Computed values

When the (112) surface of V9Mn8Fe2 (space group I4/mmm) is calculated with r2SCAN meta-GGA, the surface energy γ is 2.39 J/m2.